Simulation summary

According to DFT-r2SCAN, C3Hf2Zr2 in C2/m has a shear modulus of 135 GPa and a Young's modulus E of 325 GPa.
According to r2SCAN+rVV10, ordered RbTe0.5Se1.5 in P21/c has a weighted surface energy of the Wulff shape of 0.23 J m⁻², a relative area of the most exposed facet family in the Wulff construction of 28 %, a flatness of the minimum-surface-energy crystal shape of 1.02, an elongation ratio of the Wulff shape of 1.3, a sphericity Ψ of the equilibrium particle shape of 0.92 and an E_f of a 5 nm nanoparticle of -0.759 eV/atom.
At the DFT-r2SCAN level, ZrS in C2/m shows a shear modulus of 59 GPa and a Young's modulus E of 150 GPa.
According to DFT-r2SCAN, Rb4Nb9O16 in C2/m has a bulk modulus B of 121 GPa.
At the r2SCAN+rVV10 level, the (010) surface of Cs3K3Ba4Ta2O12 in Cm (remark: a learned potential puts a cut that couldn't be used 0.27 J/m² lower) shows an electron affinity (semilocal DFT) of -0.64 eV and a semi-local DFT ionization potential (IP) of 2.37 eV.
According to DFT-HSE06, GeO3Zn ilmenite has a calculated Eg of 4.5 eV.
According to DFT-r2SCAN, O6SbScZn2(11-20) in R3 has a surface energy σ of 1.5 J m⁻².
According to DFT-r2SCAN, SrPdO3 in Pnma has an average volume per atom of 12 Å³ per atom.
At the DFT-r2SCAN level, AsSe2SiZr2 in Pmmm shows a heat of formation of -1.1 eV/atom.
According to DFT-r2SCAN, NaBiCd4O4(BO3)2 in Pnma has a heat of formation of -1.7 eV/atom.
At the r2SCAN+U level, ε-MoO3 shows a bulk modulus B of 43 GPa.
According to DFT-r2SCAN, B8CdHgNbTlZr4 in P3m1 has a net magnetic moment μ of 0.0 μB/atom.